| crystal | symmetry | functional | result |
|---|---|---|---|
| Y3Mg4Pd4 | Immm | r2SCAN | DOS at the Fermi level 0.52 per eV per atom |
| Ba3LaBiS6 | R-3c | r²SCAN+rVV10 | number of electrons in occupied 5p states per Ba atom 6.0; occupied Ba 5p band center relative to the valence band maximum -12.40 eV; number of electrons in occupied 5d states per La atom 1.8; number of electrons in occupied 4f states per La atom 0.2; occupied La 4f band center relative to the valence band maximum -1.46 eV; number of electrons in occupied 6s states per Bi atom 1.9 |